When stishovite (silica) (space group P42/mnm) is calculated with PBE (remark: doubtful: it includes the strain energy of another functional's geometry), the ΔE relative to Pna21 is 188.2 meV atom⁻¹.

When ZnGeN2 (space group P3m1) is calculated with LDA (remark: doubtful: it includes the strain energy of another functional's geometry), the ΔE relative to Pna21 is 195.0 meV atom⁻¹.

We ran PBE on Sc2O3 (space group C2/m) (remark: doubtful: it includes the strain energy of another functional's geometry) and found that its ΔE relative to Pna21 is -6.66 meV atom⁻¹.

When chalcopyrite magnesium silicon nitride is calculated with PBEsol, the ΔE relative to Pna21 is 28.40 meV atom⁻¹.